DFT results

formula & case & theory & remark & nonradiative hole capture barrier in the Marcus approximation, charge state 0 before capture [eV] \\
\hline
4H-carborundum & Mg$_\text{Si}$-V$_\text{C}$, hexagonal Si site plus cubic (k) C site, M(q = +1) = 1 μ_B, M(q = 0) = 0 μ_B & DD-r²SCAN & such barriers missed their lab check, and real ones can be far lower & 0.01 \\